Computed values

PBEsol predicts that BaAu₂GaAl (P4/nmm, #129) has a formation enthalpy of -0.61 eV atom⁻¹. r²SCAN predicts that an iodine dopant on a tellurium site (site 3 of 4) in Mg₃Zn₅Se₄Te₄ (Pm, #6) (on 1 of 8 sublattice sites) has a lattice parameter a of 10.15 Å, a b of 4.310 Å, a c-axis length of 10.12 Å, a mean dopant-site bond length (CN = 4) of 2.954 Å and a ΔV/V (per-atom volumes) of 1.781 %. PBEsol predicts that ZrRuCoGa (F4̄3m, #216) has a Hill-averaged Poisson ratio of 0.306, a v_L (polycrystal) of 5.845 km s⁻¹, a S-wave velocity of the polycrystalline material of 3.092 km s⁻¹ and a Debye temperature derived from elastic moduli of 424.4 K. PBEsol gives an isolated sheet of MnSbTe a lattice parameter a of 3.366 Å and a geometric thickness (center to center of the outermost atoms) of 3.621 Å. HSE06 predicts that the (001) surface of SrBiAs (Cmcm, #63) (8.7 Å thick film) (remark: doubtful: the cells may differ in a second way, such as a distortion that only some of them made, so their differences needn't come from the stated change) has a work function of 3.63 eV. r²SCAN+rVV10 predicts that a neutral lithium-on-iron antisite (site 2 of 2) in Li₄Fe₃CoO₈ (C2/m, #12) (32-atom supercell, referenced to the pure elements) (remark: doubtful: it includes the strain energy of another functional's geometry) has a defect formation enthalpy ΔH_f of -0.46 eV. LDA gives BaAl₂Ga₂O₇ (P6₃/m, #176) (remark: doubtful: it includes the strain energy of another functional's geometry) a formation enthalpy of -2.94 eV atom⁻¹. r²SCAN predicts that a zinc dopant on a cobalt site (site 2 of 6) in FeCo₂Ni (P3m1, #156) (16.7% Zn-doped) has a density of states within about 0.4 eV of the Fermi energy of 0.757 states/eV per atom, a spin polarization near E_F of -63.07 %, a M_tot per cell of 18.91 Bohr magnetons and a largest local magnetic moment (spin contribution) of 2.802 Bohr magnetons. r²SCAN+D3(BJ)-ATM gives the (100) surface of Rb2VCl3F (Immm) (8.4 Å film) (remark: not the ground state) an IP of 2.84 eV. PBEsol gives the (101̄1) surface of Pt₂Ag (P3̄m1, #164) (13.6 Å thick film) a surface energy σ of 1.85 J/m2. PBEsol gives Pt2NiGa (P4/mmm) a lattice parameter a of 3.870 Å and a c-axis length of 3.612 Å. r²SCAN+SOC gives the (110) surface of ScAg₈ (I4/mmm, #139) (12.2 Å thick film) a work function of 4.06 eV. MACE-MPA-0 (machine-learned potential) predicts that MgBiO₃ (R3, #146) has a bulk elastic modulus of 111 GPa. rev-vdW-DF2 gives a neutral Ni interstitial in NiZnAs (P4/nmm) (24-atom cell, from the pure elements) (remark: doubtful: it includes the strain energy of another functional's geometry) a defect formation enthalpy ΔH_f of 0.51 eV. PBEsol gives a tantalum dopant on a titanium site in Ti₂NbSn (P4/mmm, #123) (on 1 of 16 sublattice sites) a density of states within about 0.4 eV of the Fermi energy of 0.805 states/eV per atom. PBEsol predicts that the (010) surface of SrPt₂InSb (P2₁/m, #11) (6.8 Å thick film) has a work function of 3.87 eV.